Simulation summary

When a Ga atom (bonded to 4 O; 3.34 Å from the defect) at an O vacancy (charge +2; the missing O was bonded to 2 In, 1 Ga and 1 Zn; nearest metals In at 2.0 Å, Zn at 2.1 Å, Ga at 2.3 Å, In at 2.8 Å and In at 2.8 Å) in InGaZnO<sub>4</sub> (amorphous, quench rate = 3 K/ps) is calculated with r²SCAN (remark: not checked against measurements; a learned potential made the glass; includes a lasting rearrangement of the glass; without the cell's charged background, about 0.2 eV higher per unit of positive charge; with the core hole its sign may differ), the initial-state Ga 1s binding-energy shift (relative to its element's mean in the defect-free film) is -0.06 eV and the initial-state Ga 1s binding-energy shift (relative to the same atom without the defect) is 0.03 eV.